{"compound": "hydroxylated (101) face of α-cristobalite SiO₂ with 4.9 OH nm⁻² present as single silanols", "system": "band of the Si-O stretch of O bonded to Hf and Si (mixed with the Hf-O stretch of O bonded to Hf and Si; one mode per cell) at the reacting site before the step Hf-O-H* + SiH(NMe2)3 → Hf-O-SiH(NMe2)2* + HNMe2 (earlier: HfCl4 binds at O-H and loses Cl as HCl, then H2O replaces the grafted group's Cl with OH, releasing HCl (three times)), 1.6 nm² per periodic cell", "method": "DFT (PBEsol)", "mean bond distance of the stretching bonds [angstrom]": 1.619}
{"compound": "interstitial Cu near the interface of amorphous SiO2 on amorphous InGaZnO4", "system": "0.2 Å into the amorphous InGaZnO4 from interface 2, bonded to 4 O at charge +3, bonded to 2 O at charge +1", "method": "TASK", "remark": "one site in one model; not converged with the cell's size", "U_eff = E(q+1) + E(q−1) − 2E(q) at q = +2 [eV]": 1.65}
{"compound": "bare RuAl(110)", "system": "surface Ru atom (bonded to 6 Al and 4 Ru, and to 2 C of the adsorbate; 0.2 Å above the adsorbate-free surface's top heavy atom; one of 2 alike) beside intact adsorbed phenol, coverage 1.00 per nm²", "method": "PBEsol ΔSCF on r2SCAN+rVV10 geometries", "remark": "its lab check passed, but had no case like this; its calibration, in a metal, may not carry over", "Ru 3d5/2 binding energy (referenced to the Fermi level, calibrated to one measured line) [eV]": 278.89}
{"compound": "amorphous InGaZnO4", "system": "In atom (bonded to 6 O; 2.93 Å from the defect) at an O vacancy with one H 2.3 Å away (charge -1; as H on metal; the missing O was bonded to 1 In and 2 Ga; the metals nearest to the vacant site are Ga at 1.5 Å, Zn at 1.6 Å, Zn at 2.3 Å, Ga at 2.5 Å and Ga at 3.0 Å)", "method": "DFT (r2SCAN)", "remark": "not checked against measurements; a learned potential made the glass; metals trap two of the electrons, and in HSE06 such forms are almost never as stable as charge +1; without the cell's charged background, about 0.2 eV higher per unit of positive charge; with the core hole its sign may differ", "initial-state contribution to the In 1s binding energy shift from the average over In atoms in the defect-free film [eV]": 0.26, "ΔEB(In 1s, initial state) with respect to the same site in the defect-free cell [eV]": 0.22}